DFT results

We ran SevenNet-l3i5 (machine-learned potential) on the (110) facet of ScPdNiGa (F4̄3m) (10.9 Å thin film) and found that its surface energy is 0.9 J/m2.

We ran DFT-PBEsol on the (112̄0) facet of MgCuAs (P3m1) (4.1 Å thin film) and found that its surface energy is 0.8 J/m2.

We ran SG4 on the (110) surface of Sc3Ir2Zn (P4/mmm) (9.0 Å film) (remark: doubtful: it includes the strain energy of another functional's geometry) and found that its surface energy is 1.8 J/m2.

When the (010) facet of Ba₃SiI₂ (Fddd) (3.5 Å thin film) is calculated with DFT-PBEsol, the surface energy is 0.3 J/m2.

We ran PET-OMAD-S (machine-learned potential) on the (001) surface of CsInBr2 (C2/c) (10.0 Å film) and found that its surface energy is 0.1 J/m2.

When the (11-20) surface of CaAlAsO (P63mc) (9.7 Å film) is calculated with DFT (LDA) (remark: doubtful: it includes the strain energy of another functional's geometry), the surface energy is 0.9 J/m2.

We ran PET-MAD-S 1.6 (machine-learned potential) on the (100) facet of Pd₇AlGe₂ (I4/mmm) (6.0 Å thin film) and found that its surface energy is 1.5 J/m2.

We ran r²SCAN-L on the (001) facet of WTiO₄ (P2₁) (15.2 Å thin film) (remark: doubtful: it includes the strain energy of another functional's geometry) and found that its surface energy is 1.7 J/m2.